Computed values

| Crystal | System | Method | Remark | Result |
|---|---|---|---|---|
| amorphous SiO2 with 2.1 OSiMe3 and 2.1 OH per nm² | surface O atom (bonded to H and Si, and to Hf of the adsorbate; donating an H bond to O; 2.8 Å below the adsorbate-free surface's top heavy atom; one of 2 alike) beside intact adsorbed HfCl4, coverage 0.69 per nm² | HSE06 ΔSCF on r2SCAN+rVV10 geometries | its lab check passed, but had no case like this; one small patch, and a learned potential made the glass; the surface is metastable, as it has a lower form | BE(O 1s) relative to E_vac of the surface prior to adsorption (single-line experimental calibration) 538.20 eV; XPS chemical shift of O 1s from the substrate component 0.66 eV |
| single W adatom on a single pseudomorphic layer of Pd on Cu(100) | - | transition-state theory on PBEsol | not checked against measurements; the adatom is metastable, as it's lower once it enters or rearranges the surface; the adatom is partly embedded, or the surface buckles under it; probably depends on the cell's size; the added element's arrangement is assumed; the prefactor is assumed, and may be tenfold off | atomic exchange rate per path, adatom with surface atom, at 25 °C 290 s⁻¹; atomic exchange rate per path, adatom with surface atom, at 100 °C 44000 s⁻¹; atomic exchange rate per path, adatom with surface atom, at 250 °C 1.4e+07 s⁻¹; atomic exchange rate per path, adatom with surface atom, at 400 °C 3.7e+08 s⁻¹ |